First-principles data

We ran r²SCAN on ordered TlGaSe1.5S0.5 (space group Fmm2) and found that its clamped-ion permittivity ε_∞ computed with the r2SCAN functional is 7.90.

We ran r2SCAN+rVV10 on Ca3Mg5F16 (space group P2/c) and found that its total magnetic moment per atom is 0.0 Bohr magnetons per atom.

We ran r²SCAN on Na2Pt2CuAg (space group C2/m) and found that its K_0 is 94 GPa.

When HgBeSe2 (space group I-42d) is calculated with HSE06, the computed energy band gap is 1.9 eV.

We ran r2SCAN+rVV10 on K3Al12O4N10 (space group P-42m) and found that its density ρ is 2.41 g/cm3, its energy above the convex hull of competing phases is 131 meV atom⁻¹, its cohesive energy is 5.50 eV/atom and its N(E_F) is 0.11 per eV per atom.

When InClF2 (space group P3221) is calculated with r2SCAN+rVV10, the atomic volume is 17 Å³ per atom.

When the (010) surface of MoS3 (space group Ama2) is calculated with r2SCAN+rVV10 (remark: perhaps lowered by a distortion), the specific surface energy is 0.1 J/m2.

We ran r²SCAN on CePt4Ga (space group Cmmm) (remark: the magnetic order is undecided) and found that its largest atomic magnetic moment is 0.88 μB, its J_s is 0.10 T and its magnitude of the spin polarisation P at the Fermi energy is 50 %.